Computed values

r²SCAN-L gives MgBi2HfO6 in R3 a formation energy of -2.36 eV/atom. DFT (PBEsol) gives Na2LiP in P63/mmc a formation energy of -0.45 eV/atom.